Calculated properties

At the HISS level, a Si DB (3 N back-bonds) with As on the Si site, Si3N4 on polar Al0.25Ga0.75N, near-interface (1.0 Å deep in a-Si3N4 on N-face Al0.25Ga0.75N (000-1), interface 2) (remark: one site in one model; the glass itself may hold the carrier; includes a wider rearrangement of the stack; the same calculation in HSE06 missed its lab check) shows a (+1/0) charge transition level above the VBM of Al0.25Ga0.75N of 0.86 eV.